First-principles data

compound	symmetry	case	theory	remark	300 K mobility of holes averaged over directions perpendicular to the stress [cm² V⁻¹ s⁻¹]
GaBP2	R3m	under uniaxial strain of +3% in the [1-100] direction	PBEsol on HSE06 bands + spin-orbit coupling	doubtful	837.2